Simulation summary

DFT-r2SCAN predicts that Al1 Ga1 S4 Sr1 [I222] (remark: doubtful) has a reciprocal of the direction-averaged inverse hole effective mass of 0.896 m_e.

EAM (force field) predicts that Co1 Ni12 Pd1 Pt2 [Fmm2] has an aggregate shear-wave velocity V_S of 2.393 km s⁻¹ and a θ_D from the mean sound velocity of 355.2 K.

DFT-r2SCAN gives a neutral carbon antisite on the silicon site (C_Si) (site 2 of 6) in C1 Si6 Sn1 [P3m1] (supercell of 32 atoms) (remark: doubtful: the k-mesh, or the interpolation on it, may be too coarse) a density of states within about 0.4 eV of the Fermi energy of 0.150 states/eV per atom.

DFT-PBEsol gives a thin film exposing the (110) face of Au8 Cu2 Mn1 (around 8 Å in thickness, indices relative to the ordered structure's axes) a density of states within about 0.2 eV of the Fermi energy of 0.377 states/eV per atom, a spin polarization near the Fermi level of -9.68 % and a max. atomic spin moment m_s of 4.100 μ_B.

DFT-r2SCAN predicts that Mo1 O8 V1 W2 [Cmm2] has a volume per atom of 10.7 Å^3/atom.

DFT-HSE06 gives the (010) ordered Mg₀.₅Hg₀.₅S surface [Pna2₁] (12.2 Å thick) an ionisation energy of 6.72 eV.

DFT (LDA) predicts that Fe1 Pt1 Sn6 Sr2 [Amm2] (remark: doubtful: it includes the strain energy of another functional's geometry) has a mixing energy relative to SrFeSn₃ and SrPtSn₃ in the I4mm structure of -8.484 meV per atom.

DFT-r2SCAN gives a gold dopant on a silver site (Au_Ag) (next to 5 Ag and 7 Pt) in Ag5 Pt7 [P2/m] (1-in-10 replacement) a length of lattice vector a of 6.334 angstrom, a b lattice parameter of 3.985 angstrom, a lattice parameter c of 7.984 angstrom, a mean distance between the dopant and its 12 nearest neighbours of 2.837 angstrom and a volume change per atom of 0.106 %.